Simulation summary

Formula  Symmetry  Case  Method  Remark  Result
YPtBi intermetallic  No. 216  (111) plane strained biaxially by -1.5%  PET-OMat-S (machine-learned potential)  -  lowest zone-centre optic mode frequency (negative when imaginary) 108.0 cm^-1
α-NaOH  -  (001) plane strained biaxially by +4.5%  PET-OMat-S (machine-learned potential)  -  E_strain 7.097 meV/atom; direction-averaged in-plane stress σip (positive for tension) 1.997 GPa
strontium zirconium titanium oxide Sr2ZrTiO6  No. 38  -  DFT-PBE  -  volume per atom 13.4 A^3/atom
Ga6Te3Se2S  -  sheet, +2% biaxial strain in its plane  HSE06@PBE  -  computed bandgap energy 1.97 eV
InAl2GaPAs3  No. 6  (001) plane strained biaxially by +1%  DFT-PBE  -  E_strain 2.008 meV/atom; direction-averaged in-plane stress σip (positive for tension) 1.311 GPa
ruthenium palladium silicide RuPdSi2  No. 4  -  DFT-PBE  doubtful: it includes the strain energy of another functional's geometry  E_f -0.54 eV per atom
ordered Sn0.375Si0.625  No. 38  -  PW91  doubtful: it includes the strain energy of another functional's geometry  E_f 0.17 eV per atom
hexagonal NiSe  No. 194  -  DFT-PBEsol  without LO-TO splitting  highest optical phonon frequency at Γ 233 cm^-1
ordered Sn0.25Ge0.75Se2  No. 81  -  DFT-PBEsol  -  E_f -0.23 eV per atom
Sm3Mn2GeSi  No. 57  -  DFT-PBE  -  volume per atom 21.5 A^3/atom
Mo2Se2TeS  -  two-dimensional structure, +1.5% equibiaxial in-plane strain  DFT-PBE  -  workfunction 5.05 eV
InGa3As2Sb2  No. 38  (010) plane strained biaxially by +4.5%  DFT-PBE  -  volume per atom 30.2 A^3/atom